Simulation summary

According to r2SCAN meta-GGA, AlN (P63mc) (wurtzite structure, in biaxial tension in (10-10), equal strains in the plane, free along its normal) has a tension-positive in-plane direct stress along [-12-10] at the highest stress reached of 40.2 GPa, an in-plane normal stress perpendicular to [-12-10] at maximum stress (tension positive) of 41.1 GPa, a shortest interatomic distance d(Al–N) at the highest stress for pairs that were neighbours before straining of 1.9 angstrom and a maximum Al–N bond length at peak stress (bonds as defined in the unstrained crystal) of 2.24 angstrom.
According to DLPNO-CCSD(T)/CBS//B3LYP-D4 plus ωB97M-V/SMD solvation, aqueous Ge-H scission on germanium (GeH(GeH3)2-H cluster) with F⁻ as the etching species (no further explicit waters, etchant at 1 mol/L, direct path with no adduct) (remark: this method missed its lab check; the change with temperature is unreliable; rough, as its top isn't a saddle; with so few waters the separated reactants lie too high, so the etchant seems too reactive; ωB97M-V's barriers for Ge and SiGe are far above those from measured etch rates) has a per-bond log10 TST rate (rate in s⁻¹) for 1 M etchant at T = 80 °C of -5.8.
At the HSE06 ΔSCF on r2SCAN+rVV10 geometries level, an O atom (in C2F3O2, which has no bond to the surface; bonded to C; accepting an H bond from N; one of 2 alike) of reacted CF3COOH (split into C2F3O2 (with no bond to the surface) and H (on N)) on β-Si3N4 (0001) facet functionalized with NH2 at 6.0/nm² and NH at 6.0/nm² (at a coverage of 0.67/nm²) (remark: not checked against measurements; other products may be lower) shows an O 1s core-electron binding energy shift (ΔCEBE) relative to O bound to C in an isolated CF3COOH molecule of -4.36 eV.
At the HSE06 on r2SCAN+rVV10 geometries level, zinc blende GaN co-doped with 25% Mg and 12.5% Nb on the cation sites (unstressed, disorder represented by a single Ga30Mg12Nb6N48 quasirandom cell) (remark: not checked against measurements) shows a valence band edge relative to the wurtzite VBM, with levels aligned at the anions of 0.00 eV and a lowest unoccupied level relative to that of the wurtzite phase, aligned at the anions of -0.19 eV.